Calculated properties

Compound  Space group  Case  Theory  Remark  Specific surface energy [J/m²]
trigonal In1 Sb2 Zn2  P-3m1  (11-20) face, slab thickness = 8.6 Å  r2SCAN+SOC  doubtful: it includes the strain energy of another functional's geometry  0.44